At the hybrid DFT (HSE06) level, zircon-type TmCrO4 (remark: doubtful: the run may have ended in a false, metastable or unconverged electronic or spin state) shows a highest spin magnetic moment among all atomic sites of 1.945 μ_B.
At the DFT (PBEsol) level, N on the Si site (N_Si) in cubic Ra2Si [Fm-3m, no. 225] (1 out of 8) shows an energy of substitution of 1.32 eV.
According to r2SCAN+D3(BJ)-ATM, Ti on the Y site (Ti_Y) in monoclinic YWO4 [C2/c, no. 15] (1 out of 4) has a density of electronic states g(E) within roughly 0.4 eV on either side of the Fermi level of 0.186 states/eV per atom, a spin polarization P close to the Fermi level of 45.39 %, a total spin magnetic moment of the cell of 2.999 μ_B and a highest spin magnetic moment among all atomic sites of 0.885 μ_B.
According to rev-vdW-DF2, the (110) surface of Pt3Pd2 [I4/mmm] (7.8 Å film) (remark: doubtful: it includes the strain energy of another functional's geometry) has a specific surface energy of 2.12 J/m².
At the DFT (r2SCAN) level, a (100)-oriented film of TaNb8 (~10 Å thick, outermost Nb replaced by Cr) shows a spin polarization P close to the Fermi level of -4.44 % and a highest spin magnetic moment among all atomic sites of 3.495 μ_B.
At the GLLB-SC level, monoclinic ordered Hf0.25Zr0.75S2 [P2/m, no. 10] (remark: doubtful) shows an electron band mass of 0.72 m_0.
According to DFT (PBEsol), a neutral missing Ca atom (v_Ca) (site 2 of 3) in rhombohedral Ca5Y3S8 [R-3m, no. 166] (vs. pure elements, 32 atoms/cell) (remark: doubtful) has an energy of formation of 2.40 eV.
According to hybrid DFT (HSE06), a neutral missing O atom (v_O) (site 1 of 2) in tetragonal La2IrRhP2O2 [P-4m2, no. 115] (32 atoms/cell) has a density of electronic states g(E) within roughly 0.4 eV on either side of the Fermi level of 0.367 states/eV per atom.
At the BEEF-vdW level, Li on the Cu site (Li_Cu) in cubic Cu3Zn [Pm-3m, no. 221] (1 out of 24) shows a density of electronic states g(E) within roughly 0.4 eV on either side of the Fermi level of 0.272 states/eV per atom.
According to r2SCAN+rVV10, a trigonal MgPb2S2Se(11-20) slab [P3m1, no. 156] (6.1 Å thin film) has an electron affinity (EA) of 3.81 eV.
According to DFT (r2SCAN), a neutral Pt antisite on the Co site (Pt_Co) in tetragonal Fe3Co4Pt [I4/mmm, no. 139] (vs. pure elements, 32 atoms/cell) has an energy of formation of -0.09 eV.
At the DFT (r2SCAN) level, Zn on the Au site (Zn_Au) (12-fold site) in hexagonal Au7Cu2 [P-62m, no. 189] (1 out of 21) (remark: doubtful) shows a density of electronic states g(E) within roughly 0.4 eV on either side of the Fermi level of 0.287 states/eV per atom.
According to MACE-MPA-0 (machine-learned potential), a monoclinic Fe2Pt2Ni3(100) slab [C2/m, no. 12] (12.2 Å thin film) has a specific surface energy of 2.33 J/m².
At the HSE03 level, a tetragonal Zr4TiIn3(100) slab [I4/mmm, no. 139] (4.3 Å thin film) shows a WF of 3.79 eV.
According to PBEsol0, vanadium on the W site (site 2 of 2) in hexagonal ordered W0.5Mo0.5S1.5Se0.5 [P-6m2, no. 187] (1 out of 6) has a calculated widest gap in the density of states around E_F of 0.477 eV and a calculated HOMO-LUMO gap of 0.000 eV.
At the PBEsol+DMFT level, a cubic VRuIrGa(110) slab [F-43m, no. 216] (8.5 Å thin film) shows a calculated band gap of 0.00 eV.
At the HSEsol level, a tetragonal NbV4W5(110) slab [P4/mmm, no. 123] (8.7 Å thin film) (remark: doubtful: it includes the strain energy of another functional's geometry) shows a specific surface energy of 3.36 J/m².
At the MACE-MPA-0 (machine-learned potential) level, hexagonal Ru7Co3 [P-6m2, no. 187] shows an incompressibility of 280 GPa.
According to PBEsol+SOC, the (110) surface of TiVCoAl [F-43m] (4.2 Å film) (remark: doubtful: it includes the strain energy of another functional's geometry) has a specific surface energy of 2.24 J/m².
According to r2SCAN+rVV10, trigonal Ta2NbCN2 [P3m1, no. 156] has a density of electronic states g(E) within roughly 0.4 eV on either side of the Fermi level of 0.405 states/eV per atom.
At the hybrid DFT (HSE06) level, the (100) surface of Hf2ZrN [Cmmm] (7.2 Å film) shows a WF of 4.02 eV.
At the hybrid DFT (HSE06) level, a tetragonal RbMgBi(100) slab [P4/nmm, no. 129] (7.4 Å thin film) shows an IP of 3.66 eV.
At the r2SCAN+SOC level, a tetragonal MgHf2Zr(110) slab [P4mm, no. 99] (10.9 Å thin film) (remark: doubtful: it includes the strain energy of another functional's geometry) shows a specific surface energy of 1.67 J/m².
At the DFT (PBEsol) level, the (010) surface of Zr2CoS4 [Cm] (3.6 Å film) shows an IP of 5.15 eV.